Simulation summary

Calculations on NbVW2 in Immm, no. 71 with r²SCAN yield an atomic volume of 15.7 Å3/atom.
With r2SCAN+U, we obtain for Ba3CaCr4(PO4)8 in C2, no. 5 a crystal density of 3.80 g/cm³ and an E_hull (compound itself excluded from the hull) of 26 meV atom⁻¹.
With r²SCAN, we obtain for BaMn2O4 in P21/m a formation energy per atom of -2.41 eV per atom.
Calculations on ordered CdTe0.2S0.8 in I-4m2, no. 119 with HSE06 with spin-orbit coupling where it matters, averaged at 300 K, over all directions yield a direction-averaged hole mass from HSE06 of 0.63 m₀.
Calculations on Fe5IrSi2 in P-4m2, no. 115 with r²SCAN yield a magnetic moment per atom of 1.46 Bohr magnetons per atom.
With r²SCAN, we obtain for tetragonal Nb5Ge3 (111) a γ_surf of 2.10 J m-2.
With r2SCAN0, we obtain for Ba16O15Cl in Im-3m, no. 229 a formation energy per atom of -2.68 eV per atom.
Calculations on SrMgPd in Pnma, no. 62 with r²SCAN yield a crystal density of 4.84 g/cm³, an E_hull (compound itself excluded from the hull) of -23 meV atom⁻¹, a cohesive energy Ec of 3.07 eV per atom and a density of states at the Fermi level of 0.40 per eV per atom.